First-principles data

Within r²SCAN+rVV10, the band of the O-H stretch of OH bonded to Ta (3 modes per cell) at the reacting site before the step Ta-O-H* + HfCl4 → Ta-O-HfCl3* + HCl (earlier: TaCl5 binds at O-H and loses Cl as HCl, then H2O replaces the grafted group's Cl with OH, releasing HCl (four times)) on α-cristobalite SiO2(101) with 4.9 single silanols per nm² (1.6 nm² cell) (remark: such values missed their lab check in r2SCAN+rVV10) is found to have a harmonic vibrational frequency of the band's lowest mode of 3796 cm^-1, a highest harmonic normal-mode frequency within the band of 3836 cm^-1, a harmonic frequency (E ⊥ surface) of 3824 cm^-1 and an IR frequency in the harmonic approximation, with the E-field along the surface of 3819 cm^-1.
Within r²SCAN+rVV10, the band of the rock of CH3 bonded to N (mixed with the antisymmetric N-C stretch of CH3 bonded to N; the 3rd highest in wavenumber of 3 such; 6 modes per cell) at the reacting site after the step N-H* + Hf(NMe2)4 → N-Hf(NMe2)3* + HNMe2 on AlN(10-10), with one NH2 on each top Al and one H on each top N (0.9 nm² cell) (remark: noisy force constants; the product may have lower forms) is found to have a harmonic vibrational frequency of the band's lowest mode of 1070 cm^-1 and a highest harmonic normal-mode frequency within the band of 1107 cm^-1.
Within r²SCAN+rVV10, the band of the bend of GeH bonded to Ge and two Si (2 modes per cell) at the reacting site after the step Ge2H6(g) → Ge2H5* + H* (at the two atoms of one dimer (bare Ge and bare Ge)) on (001) face of silicon (2×1 structure, rest of the surface covered with H) (2.4 nm² supercell) (remark: the product may have lower forms) is found to have a harmonic vibrational frequency of the band's lowest mode of 557 cm^-1 and a highest harmonic normal-mode frequency within the band of 571 cm^-1.
Within r²SCAN+rVV10, the band of the symmetric C-H stretch of CH3 bonded to Si (3 modes per cell) at the reacting site after the step SiMe3(NMe2) → SiMe3* + NMe2* on Mo(110) with 0.5 ML O in threefold hollows, (2×1) (1.1 nm² supercell) (remark: such values missed their lab check in r2SCAN+rVV10; the product may have lower forms) is found to have a harmonic vibrational frequency of the band's lowest mode of 2998 cm^-1 and a highest harmonic normal-mode frequency within the band of 3019 cm^-1.